Computed values

At the RPBE ΔSCF on r2SCAN+rVV10 geometries level, a C atom (bonded to H, N and C, and to W of the surface; one of 2 alike) of intact adsorbed pyrrole on adsorbate-free W (110) facet (coverage 0.88 per nm²) (remark: not checked against measurements) shows a core-level C 1s binding-energy shift (relative to C bonded to H, N and C in gaseous pyrrole, after adding the adsorbate-free surface's work function) of -1.17 eV.